HISS gives the Hf-vacancy pair (Hf_Si–Va_N) in beta-Si3N4 (P63/m) (N site, CN = 3 (Si), d_avg = 1.74 Å, M = 0 μB (q = -1), 1 μB (q = -2), metastable at q = -1) (remark: this method missed its lab check) a (-/2-) defect level above the top of the valence band of 5.19 eV and a (-/2-) defect level below the bottom of the conduction band of 1.43 eV.
HSE06 gives vanadium on the W site in tungstenite (WS2) (P63/mmc) (remark: less sure for a partly filled d or f shell; this method missed its lab check) a (0/-) defect level above the top of the valence band of 0.16 eV.
G0W0@r²SCAN + r²SCAN relaxation energies predicts that a Ru interstitial in indium aluminum phosphide (InAl3P4) (P-43m) (alloy with an ordered atomic arrangement) (remark: a lower state may be missing; less sure for a partly filled d or f shell; the host's gap may be too narrow; not converged with the cell's size; not checked against measurements) has a (2+/+) defect level above the top of the valence band of 0.94 eV.
DD-r²SCAN predicts that Co on the Ti site in rutile (TiO2) (total magnetic moment 4 μB for q = -1 and 3 μB for q = -2) (remark: the spin is unsure; depends on the cell's size) has a (-/2-) defect level above the top of the valence band of 1.42 eV and a (-/2-) defect level below the bottom of the conduction band of 2.06 eV.
HSE06 predicts that F on the Sb site in Al2SbAs (P-4m2) (alloy with an ordered atomic arrangement) (remark: a charge may not be stable; spin-orbit coupling matters here, and is left out) has a (2+/0) defect level above the top of the valence band of 0.23 eV and a (2+/0) defect level below the bottom of the conduction band of 1.11 eV.
DD-r²SCAN predicts that the C-N pair (C_Si–N_Si) in Si (total magnetic moment 1 μB for q = 0 and 0 μB for q = -1) has a (0/-) defect level above the top of the valence band of 0.58 eV and a (0/-) defect level below the bottom of the conduction band of 0.57 eV.
DD-PBE0 on r²SCAN geometries predicts that an additional germanium atom in the amorphous ZrO2 matrix (average of the lowest-energy sites of the cells) (remark: not checked against measurements; a learned potential made the glass) has a (4+/2+) defect level above the top of the valence band of 3.26 eV.
DD-RSH-CAM predicts that Bi on Se's site in MgZn7Se8 (F-43m) (an ordered alloy, on the 16e site with 4 Zn neighbours at a mean 2.47 Å) (remark: spin-orbit coupling matters here, and is left out; this method missed its lab check) has a (2+/+) defect level above the top of the valence band of 0.55 eV, a (2+/+) defect level below the bottom of the conduction band of 2.65 eV, a (+/0) defect level above the top of the valence band of 1.08 eV, a (+/0) defect level below the bottom of the conduction band of 2.12 eV, a (0/-) defect level above the top of the valence band of 1.67 eV and a (0/-) defect level below the bottom of the conduction band of 1.53 eV.
r²SCAN predicts that the Mg-F pair (Mg_Si–F_i) in 4H-SiC (Si(k) site, total magnetization 1 μ_B (q = 0) and 0 μ_B (q = -1)) (remark: this method missed its lab check) has a (0/-) defect level above the top of the valence band of 0.81 eV and a (0/-) defect level below the bottom of the conduction band of 1.79 eV.
DD-r²SCAN predicts that vanadium (V, which isn't a vacancy) on Ge's site in rutile GeO2 (P42/mnm) (net spin 0 μB at charge +1 and 1 μB at charge 0) has a (+/0) defect level above the top of the valence band of 1.04 eV and a (+/0) defect level below the bottom of the conduction band of 3.96 eV.
r²SCAN with HSE06 band edges gives Bi on the Al site in Al7BN8 (Cm) (ordered compound, not a random alloy, Wyckoff site 4b, 4 × N at d_avg = 1.88 Å) (remark: spin-orbit coupling matters here, and is left out; a charge may not be stable; the host's gap may be too narrow) a (0/-) defect level above the top of the valence band of 4.49 eV and a (0/-) defect level below the bottom of the conduction band of 0.59 eV.
HSE06 gives interstitial P in HfO2 (Pca21) (remark: a lower state may be missing; the guest may have taken a host atom's site; the host's gap may be too narrow; this method missed its lab check) a (-/3-) defect level above the top of the valence band of 4.15 eV and a (-/3-) defect level below the bottom of the conduction band of 1.94 eV.
r²SCAN gives Ge on the Si site in sinoite (Si2N2O) (total magnetic moment 0 μB for q = 0 and 1 μB for q = -1) (remark: one charge is never the lowest (negative U); this method missed its lab check) a (0/-) defect level above the top of the valence band of 5.21 eV and a (0/-) defect level below the bottom of the conduction band of 0.42 eV.
HISS predicts that the Sn-vacancy pair (Sn_In–Va_In) in bixbyite In2O3 (Ia-3) (6-fold O-coordinated In site (mean distance 2.18 Å) and 6-fold O-coordinated In site (mean distance 2.19 Å), total magnetic moment 1 μB for q = +1 and 0 μB for q = 0) (remark: one charge is never the lowest (negative U); this method missed its lab check) has a (+/0) defect level above the top of the valence band of 2.39 eV and a (+/0) defect level below the bottom of the conduction band of 1.16 eV.
HSE06 predicts that O on the As site in luzonite Ga3AlAs4 (P-43m) (alloy with an ordered atomic arrangement) (remark: this method missed its lab check) has a (+/-) defect level above the top of the valence band of 1.02 eV and a (+/-) defect level below the bottom of the conduction band of 0.65 eV.
G0W0@r²SCAN + r²SCAN+rVV10 relaxation energies gives interstitial B in zinc-blende CdTe (F-43m) (remark: a lower state may be missing; spin-orbit coupling matters here, and is left out; a charge may not be stable; not converged with the cell's size; not checked against measurements) a (+/0) defect level above the top of the valence band of 1.74 eV and a (0/-) defect level above the top of the valence band of 1.71 eV.
DD-RSH-CAM + a hydrogenic model with r²SCAN's band mass predicts that Te on the P site in gallium aluminum phosphide (GaAl3P4) (P-43m) (alloy with an ordered atomic arrangement) (remark: this method missed its lab check) has a (+/0) defect level above the top of the valence band of 2.31 eV and a (+/0) defect level below the bottom of the conduction band of 0.15 eV.
DD-RSH-CAM predicts that interstitial N in α-GeSe (Pnma) (remark: a lower state may be missing; this method missed its lab check) has a (+/-) defect level above the top of the valence band of 0.24 eV.
DD-RSH-CAM + a hydrogenic model with r²SCAN's band mass gives Al on Zn's site in MgZn3Se4 (P-43m) (an ordered alloy) (remark: this method missed its lab check) a (+/0) defect level above the top of the valence band of 3.34 eV and a (+/0) defect level below the bottom of the conduction band of 0.03 eV.
HSE06 gives an adatom of Al on free-standing puckered monolayer GeS (remark: the defect holds the carrier little better than the perfect sheet does; such values missed their lab check) a (2+/+) defect level above the top of the valence band of -0.50 eV, a (2+/+) defect level below the bottom of the conduction band of 2.96 eV and a position of the +2/+1 defect transition level relative to E_vac of -6.09 eV.
r²SCAN predicts that the Na-Ti pair (Na_Mg–Ti_Mg) in magnesium oxide (MgO) (charge-state-specific ground-state geometry) (remark: not checked against measurements) has a (0/-) defect level above the top of the valence band of 4.66 eV, a pressure coefficient of the (0/-1) charge transition level with respect to the valence band edge of 18 meV/GPa and a pressure derivative of the (0/-1) level depth below the conduction-band minimum of 43 meV/GPa.
DD-RSH-CAM predicts that Gd on the Zr site in hafnium zirconium oxide (HfZrO4) (Cmmm) (remark: a charge may not be stable; the carriers may be the host's own; this method missed its lab check; 4f levels left out) has a (+/0) defect level above the top of the valence band of 1.09 eV.
r²SCAN with HSE06 band edges + a hydrogenic model with r²SCAN's band mass predicts that Pb on the In site in indium nitride (InN) (remark: an unsure finite-size correction; spin-orbit coupling matters here, and is left out; this method missed its lab check) has a (+/0) defect level above the top of the valence band of 0.67 eV and a (+/0) defect level below the bottom of the conduction band of 0.01 eV.
DD-r²SCAN predicts that the N-vacancy pair (N_O–Va_Ga) in monoclinic Ga2O3 (CN(Ga site) = 4 O at 1.84 Å on average, CN(O site) = 3 Ga at 1.91 Å on average, total moment 1 μ_B in the +3 charge state and 0 μ_B in the +2 charge state, using the metastable structure of the +2 charge state) (remark: one charge is never the lowest (negative U); the same atoms are lower as another defect; it has rearranged away from the named sites) has a (3+/2+) defect level above the top of the valence band of 2.58 eV and a (3+/2+) defect level below the bottom of the conduction band of 2.96 eV.
r²SCAN gives O on F's site next to interstitial F in CaF2 (Fm-3m) (in its lowest form at each charge) (remark: the spin is unsure; not checked against measurements) a (0/-) defect level above the top of the valence band of 2.59 eV, a pressure coefficient of the (0/-1) charge transition level with respect to the valence band edge of 9 meV/GPa and a pressure derivative of the (0/-1) level depth below the conduction-band minimum of 58 meV/GPa.
HSE06 on r²SCAN geometries predicts that an extra Ni atom in hydrogenated amorphous silicon carbide (SiC:H) with 42% H (average of the lowest-energy sites of the cells) (remark: not checked against measurements; the glass is a bond-switching model) has a (2+/+) defect level above the top of the valence band of 0.22 eV, a (+/0) defect level above the top of the valence band of 0.59 eV and a (0/-) defect level above the top of the valence band of 2.64 eV.
G0W0@r²SCAN + r²SCAN relaxation energies predicts that Zr on Ga's site in Ga3AlP4 (P-43m) (an ordered alloy) (remark: less sure for a partly filled d or f shell; not converged with the cell's size; not checked against measurements) has a (+/0) defect level above the top of the valence band of 1.64 eV.
dielectric-dependent range-separated hybrid r²SCAN gives an adatom of N on free-standing monolayer 1T-PtS2 (remark: the same atoms are lower as another defect; such values missed their lab check) a (+/0) defect level above the top of the valence band of 0.47 eV, a (+/0) defect level below the bottom of the conduction band of 2.69 eV, a position of the +1/0 defect transition level relative to E_vac of -6.79 eV, a (0/-) defect level above the top of the valence band of 1.82 eV, a (0/-) defect level below the bottom of the conduction band of 1.34 eV and a position of the 0/-1 defect transition level relative to E_vac of -5.44 eV.
r²SCAN gives vanadium on the Zr site in baddeleyite (ZrO2) (charge-state-specific ground-state geometry) (remark: not checked against measurements) a (0/-) defect level above the top of the valence band of 2.11 eV, a pressure coefficient of the (0/-1) charge transition level with respect to the valence band edge of 18 meV/GPa and a pressure derivative of the (0/-1) level depth below the conduction-band minimum of -18 meV/GPa.
HISS gives Mo on Al's site in wurtzite AlN (P63mc) (net spin 0 μB at charge +3 and 1 μB at charge +2) (remark: this method missed its lab check) a (3+/2+) defect level above the top of the valence band of 1.20 eV and a (3+/2+) defect level below the bottom of the conduction band of 5.42 eV.
r²SCAN+rVV10 with HSE06 band edges gives Na on the Ga site in gallium aluminum antimonide (GaAlSb2) (P-4m2) (alloy with an ordered atomic arrangement) (remark: spin-orbit coupling matters here, and is left out; may be too deep; only probably shallow) a (0/-) defect level above the top of the valence band of 0.07 eV and a (0/-) defect level below the bottom of the conduction band of 1.02 eV.
DD-r²SCAN gives Ge on Ga's site next to Mn on Ga's site in wurtzite GaN (P63mc) (net spin 4 μB at charge +1 and 5 μB at charge 0) a (+/0) defect level above the top of the valence band of 1.35 eV and a (+/0) defect level below the bottom of the conduction band of 2.34 eV.